First-principles data

compound	space group	case	functional	remark	result
carborundum	P6_3mc, No. 186	substitutional Al on the C site at the (5,3) triple Shockley stacking fault on the (0001) plane, 4H polytype, Zhdanov notation read towards the Si face, charge state -1	HSE06 on r²SCAN geometries (VASP)	not checked against measurements; uncertain by about 0.01 eV from the potential step across the fault	segregation energy (on the site nearest the fault plane, negative if bound, from the bulk's cubic site, from the side of the polar fault on which the guest's energy is lower) 0.006 eV
elemental rhodium	Fm-3m, No. 225	Cr replacing Rh at the coherent twin interface with (111) twin plane	DFT (r2SCAN)	not checked against measurements	segregation energy (on the site nearest the fault plane, negative if bound) -0.006 eV; segregation energy (on the lowest site near the fault, negative if bound) -0.068 eV
copper	Fm-3m, No. 225	sulfur replacing copper at the intrinsic stacking fault on the (111) plane	DFT (r2SCAN)	not checked against measurements	segregation energy (on the site nearest the fault plane, negative if bound) -0.145 eV
Cl in place of one Si atom 2.7 Å below the Si-terminated IrSi(011) surface	-	axes b < a < c	RPBE on rescaled rev-vdW-DF2 geometries	the same calculation in rev-vdW-DF2 missed its lab check on pure metals; a whole plane shifted sideways, so it may depend on the slab's size; reference state: a whole plane shifted sideways, so it may depend on the slab's size	segregation energy (from the like site 4.5 Å deep, negative if this site is favored) 0.51 eV
indium monoarsenide	F-43m, No. 216	S substituting for As at the (110) antiphase boundary, laterally displaced from the ideal structure, net charge +1 e (e > 0)	PBEsol on r²SCAN geometries	not checked against measurements; the reference site may not be converged	segregation energy (on the site nearest the fault plane, negative if bound) 0.463 eV; segregation energy (on the lowest site near the fault, negative if bound) -0.067 eV
rhenium	P6_3/mmc, No. 194	Zr substituting for Re at the I2 intrinsic stacking fault on (0001)	DFT (r2SCAN)	not checked against measurements	segregation energy (on the site nearest the fault plane, negative if bound) -0.758 eV
columbium	Im-3m, No. 229	Mn replacing Nb at the coherent twin interface with (112) twin plane, after a lateral shift from the ideal structure	PBEsol on r²SCAN geometries	not checked against measurements; the reference site may not be converged; this method finds another magnetic state	segregation energy (on the site nearest the fault plane, negative if bound) -0.006 eV
Zr	P63/mmc	Sb on Zr's site at the I2 stacking fault on (0001)	PBEsol on r²SCAN geometries	not checked against measurements	segregation energy (on the site nearest the fault plane, negative if bound) -0.336 eV
indium monophosphide	F-43m, No. 216	Sn substituting for In at the (110) antiphase boundary, laterally displaced from the ideal structure, net charge +1 e (e > 0)	PBEsol on r²SCAN geometries	not checked against measurements; the reference site may not be converged	segregation energy (on the site nearest the fault plane, negative if bound) -0.272 eV
elemental ruthenium	P6_3/mmc, No. 194	Mg substituting for Ru at the I2 intrinsic stacking fault on (0001)	DFT (r2SCAN)	not checked against measurements; the reference site may not be converged	segregation energy (on the site nearest the fault plane, negative if bound) -0.559 eV
gallium(III) antimonide	F-43m, No. 216	Ge replacing Ga at the coherent twin interface with (111) twin plane, rotational twin, defect charge q = +1	PBEsol on r²SCAN geometries	not checked against measurements	segregation energy (on the site nearest the fault plane, negative if bound, from the side of the polar fault on which the guest's energy is lower) -0.019 eV
platinum	Fm-3m, No. 225	silicon replacing platinum at the intrinsic stacking fault on the (111) plane	RPBE on r²SCAN geometries	not checked against measurements; a lower structure may be missing; may be too low, as whole planes slid	segregation energy (on the site nearest the fault plane, negative if bound) -0.579 eV
O substituting for one Al atom at a depth of 2.9 Å in Al-terminated NiAl(100)	-	O does not stay on-site when relaxed	rev-vdW-DF2	this method missed its lab check on pure metals; run without spin, though it may be magnetic; metastable, as a structure with a displaced host atom lies lower	segregation energy (from the like site 5.7 Å deep, negative if this site is favored) -1.44 eV
Ti(0001) with one top-layer Ti atom replaced by Hf	-	-	r²SCAN+rVV10 on rescaled rev-vdW-DF2 geometries	the same calculation in rev-vdW-DF2 missed its lab check on pure metals; magnetic, but relaxed without spin; reference state: magnetic, but relaxed without spin	segregation energy (from the like site 4.5 Å deep, negative if this site is favored) -0.14 eV
zinc monoxide	P6_3mc, No. 186	As substituting for O at the I2 intrinsic stacking fault on (0001), net charge -1 e	PBEsol on r²SCAN geometries	not checked against measurements	segregation energy (on the site nearest the fault plane, negative if bound, from the side of the polar fault on which the guest's energy is lower) -0.048 eV
molybdenum	Im-3m, No. 229	Cu substituting for Mo at the unstable stacking fault for 1/2[11-1] slip on (112)	PBEsol on r²SCAN geometries	not checked against measurements	segregation energy (on the site nearest the fault plane, negative if bound) -0.767 eV
wolfram	Im-3m, No. 229	Be substituting for W at the unstable stacking fault for 1/2[11-1] slip on (112)	PBEsol on r²SCAN geometries	not checked against measurements; the reference site may not be converged	segregation energy (on the site nearest the fault plane, negative if bound) -0.942 eV
single Br-for-Nb substitution 3.3 Å under the terminating Si plane of NbSi2(10-12)	-	Br does not stay on-site when relaxed	r²SCAN+rVV10 on rescaled rev-vdW-DF2 geometries	the same calculation in rev-vdW-DF2 missed its lab check on pure metals; a host atom moved far off its site; metastable, as a structure with a displaced host atom lies over 1 eV lower; reference state: a host atom moved far off its site	segregation energy (from the like site 4.1 Å deep, negative if this site is favored) -0.40 eV
aluminium	Fm-3m, No. 225	Ge substituting for Al at the unstable stacking fault for 1/6[11-2] slip on (111)	PBEsol on r²SCAN geometries	not checked against measurements	segregation energy (on the site nearest the fault plane, negative if bound) -0.095 eV
rhodium aluminide	Pm-3m, No. 221	W substituting for Rh at the (110) antiphase boundary, 1/2[1-11] translation, with the structure then moved off ideal parallel to the fault plane	PBEsol on r²SCAN geometries	not checked against measurements; the reference site may not be converged; the guest's magnetic state differs between sites; this method finds another magnetic state	segregation energy (on the site nearest the fault plane, negative if bound) -0.015 eV
zinc telluride	F-43m, No. 216	cobalt replacing zinc at the intrinsic stacking fault on the (111) plane, net charge 0 e	HSE06 on r²SCAN geometries	not checked against measurements	segregation energy (on the site nearest the fault plane, negative if bound) 0.012 eV; segregation energy (on the lowest site near the fault, negative if bound) 0.002 eV
TiN	Fm-3m	Nb on Ti's site at the coherent twin boundary through the cations on (111)	DFT (r2SCAN)	not checked against measurements	segregation energy (on the site nearest the fault plane, negative if bound) -0.580 eV; change in the fault energy per 1% of sites (estimated for a dilute random solution) -7.9 mJ/m²
ruthenium monoaluminide	Pm-3m, No. 221	Nb substituting for Ru at the (112) antiphase boundary, 1/2[11-1] translation, with the structure then moved off ideal parallel to the fault plane	RPBE on r²SCAN geometries	not checked against measurements	segregation energy (on the site nearest the fault plane, negative if bound) -0.923 eV
zinc monoselenide	F-43m, No. 216	Sc replacing Zn at the coherent twin interface with (111) twin plane, rotational twin, defect charge q = +1	PBEsol on r²SCAN geometries	not checked against measurements	segregation energy (on the site nearest the fault plane, negative if bound, from the side of the polar fault on which the guest's energy is lower) -0.023 eV; segregation energy (on the lowest site near the fault, negative if bound, from the side of the polar fault on which the guest's energy is lower) -0.040 eV
aluminium nitride	P6_3mc, No. 186	Se_N at the (10-10) IDB* inversion domain boundary, net charge +1 e	DFT (r2SCAN)	not checked against measurements	segregation energy (on the site nearest the fault plane, negative if bound) 0.109 eV; segregation energy (on the lowest site near the fault, negative if bound) -0.089 eV
substitutional Al at a top-layer Sc site of the Sc-terminated ScSi(010) surface	-	axes c < a < b	r²SCAN+rVV10 on rescaled rev-vdW-DF2 geometries	the same calculation in rev-vdW-DF2 missed its lab check on pure metals; reference state: run without spin, though it may be magnetic	segregation energy (from the like site 4.8 Å deep, negative if this site is favored) -0.55 eV
InN	P63mc	Y on In's site at the I2 stacking fault on (0001), charge 0	HSE06 on r²SCAN geometries	not checked against measurements	segregation energy (on the site nearest the fault plane, negative if bound) 0.061 eV; segregation energy (on the lowest site near the fault, negative if bound) 0.007 eV
gallium mononitride	P6_3mc, No. 186	silicon at a substitutional gallium site at the extrinsic stacking fault on the (0001) plane, net charge +1 e	HSE06 on r²SCAN geometries	not checked against measurements	segregation energy (on the site nearest the fault plane, negative if bound, from the side of the polar fault on which the guest's energy is lower) 0.092 eV; segregation energy (on the lowest site near the fault, negative if bound, from the side of the polar fault on which the guest's energy is lower) 0.000 eV
iridium	Fm-3m, No. 225	H interstitial at the (111) ISF	DFT (r2SCAN)	not checked against measurements	segregation energy (on the lowest site in the fault, negative if bound) -0.018 eV
Ru in place of one Co atom 0.7 Å below the Si-terminated CoSi2(111) surface	-	-	RPBE on rescaled rev-vdW-DF2 geometries	the same calculation in rev-vdW-DF2 missed its lab check on pure metals; the thin clean slab is slightly more stable with its upper planes slid; reference state: a whole plane shifted sideways, so it may depend on the slab's size	segregation energy (from the like site 3.8 Å deep, negative if this site is favored) -0.30 eV
substitutional O on the Si site 0.6 Å below the Ni-terminated δ-Ni2Si(100) surface	-	b < a < c setting	RPBE on rescaled rev-vdW-DF2 geometries	the same calculation in rev-vdW-DF2 missed its lab check on pure metals	segregation energy (from the like site 3.5 Å deep, negative if this site is favored) -1.72 eV
gold	Fm-3m, No. 225	H interstitial at the (111) ISF	PBEsol on rescaled r²SCAN geometries (VASP)	not checked against measurements	segregation energy (on the lowest site in the fault, negative if bound) -0.043 eV